Calculated properties

## amorphous SiO2 with 4.1 OH/nm², reaction [C2H3O2]* + HfCp2Cl2 → Cl* + [C2H3O2]Hf(C5H5)2Cl (HfCp2Cl2 = dichlorobis(cyclopentadienyl)hafnium) at a full inhibitor layer of acetic acid (bound by AcOH + OH* → C2H3O2* + H2O; 3.4 per nm²), less one molecule per cell,, in-plane cell area 1.45 nm²
rev-vdW-DF2//r2SCAN+rVV10 results
remark: not checked against measurements; one patch of a glass that a learned potential made; the slab has a lower form
saddle-point energy relative to the isolated reactants: 1.48 eV
activation barrier from the adsorbed state: 2.36 eV
reaction energy to the adsorbed products, relative to the separated reactants: -0.17 eV
energy of the separated products relative to the separated reactants: 0.40 eV